r2SCAN+rVV10 gives the reaction O-Ta(NMe2)4* + N2H4 → O-Ta(NMe2)3(NHNH2)* + HNMe2 (co-reactant's ligand exchange; following O-H* + Ta(NMe2)5 → O-Ta(NMe2)4* + HNMe2; the grafted Ta is bonded to one O of the surface) on α-cristobalite SiO2(101) surface with 4.9 single silanol groups/nm² (1.63 nm² cell) (remark: this method missed its lab check on barriers; a barrierless path may exist; a higher saddle may lie on the way; the saddle covers only a later part of the step; the saddle covers only part of the step) a reverse barrier (from the adsorbed products) of 0.10 eV.